Simulation summary

| compound | symmetry | system | theory | remark | isotropic ¹⁷⁷Hf hyperfine coupling a [MHz] | axial ¹⁷⁷Hf hyperfine coupling b (A∥ = a + 2b) [MHz] |
|---|---|---|---|---|---|---|
| monoclinic HfO2 | P21/c | Ta on Hf's site next to Y on Hf's site, charge -1, spin 1/2, about C1 symmetry, nucleus: Hf with 7 O at 2.04 to 2.24 Å, 3.41 Å from the atom with the most spin | PBEsol on HSE06 geometries | hardly checked against measurements for such a metal; the isotropic part lacks core polarization | 24.7 | -0.46 |